r2SCAN gives tetragonal cerium iridium boride (CeIr₂B) (I4₁/amd, No. 141) a modulus of elasticity in shear of 48 GPa and a Young modulus of 133 GPa.
r²SCAN+rVV10 gives hexagonal hafnium rhenium oxide (Hf₉Re₄O₃) (P6₃/mmc, No. 194) an E_form of -1.3 eV per atom.
HSE06+D3 gives tetragonal ordered Mg₀.₂₅Zn₀.₇₅Te (I-42m, No. 121) an E_form of -0.6 eV per atom.
r2SCAN predicts that a (0 1 0)-oriented orthorhombic silver metagermanate surface (P2₁2₁2₁, No. 19) has a surface energy σ of 0.8 J/m².